DFT results

GeSi4C5 (I-4m2), +2.4% strain applied along the [110] axis
functional: LDA
remark: doubtful
electron band mass: 0.29 mₑ

Li2NbVF6 (R3), +3.38% shear, axes [0001] and [11-20]
functional: LDA
remark: doubtful
electron band mass: 2.16 mₑ

WMoO4 (Cm), under 4 GPa pressure
functional: rev-vdW-DF2
remark: doubtful
electron band mass: 0.64 mₑ

Li2TiGeO5 (P4/nmm), under 15 GPa pressure
functional: mBJ
electron band mass: 1.57 mₑ

lanthanum scandium oxide (P3m1)
functional: PBEsol
electron band mass: 1.01 mₑ

Ga5AlP6 (C222), +2.4% (001) biaxial strain
functional: r²SCAN
electron band mass: 0.31 mₑ

MgZn7O8 (Cm), +3% uniaxial strain along [100]
functional: PBE+D3(BJ)
electron band mass: 0.18 mₑ

orthorhombic tridymite (silicon dioxide) (C2221)
functional: PBEsol
electron band mass: 0.55 mₑ
measured: SiO2 (amorphous): electron mass = 0.5 m_e (film, tunnelling effective mass, thermally grown thin oxide, Fowler-Nordheim tunnelling)

wurtzite aluminium nitride (P63mc), -0.5% strain applied along the [0001] axis
functional: PBEsol
electron band mass: 0.30 mₑ

SrMgO2 (Pnma)
functional: r²SCAN
electron band mass: 0.38 mₑ

Al2Zr2O7 (C2/m)
functional: PBEsol
electron band mass: 1.11 mₑ

InGa3O6 (Cm), at 4.5 GPa
functional: PBEsol
electron band mass: 0.21 mₑ